Calculated properties

* yttrium ruthenium oxide Y6RuO12 (space group R-3), (21-34) facet, top layer 2 O, then Y2O: r2SCAN meta-GGA surface energy 1.15 J/m2